Simulation summary

Crystal, Space group, Case, Method, Remark, Result
delafossite CuGaO2, R-3m, "Mo substituting for Cu, 14.3% Mo", HSE, doubtful: the result may have an error that comes from the set-up or the analysis, largest spin moment on one atom 2.474 μB
trirutile-type MgBi2O6, -, "Au dopant on a Mg site (Au_Mg), 1 in 4", PBEsol+SOC, -, "largest spin moment on one atom 0.366 μB; largest orbital moment on one atom, in size 0.089 μB"
BiSbV2O8, "I-4, tetragonal", -, GGA-PBEsol, -, electron effective mass 0.97 electron masses
Hf2Ti2SnS10, "C2/m, monoclinic", -, r2SCAN+D3(BJ), -, mean spacing of the layers 5.820 Å